DFT results

crystal; space group; functional; remark; mixing energy relative to Ta2V3W and Ti2V3W in the R-3m structure [meV/atom]
rhombohedral Ta-Ti-V-W compound TaTi3V6W2; R3m; r²SCAN+SOC; doubtful: it includes the strain energy of another functional's geometry; 1.993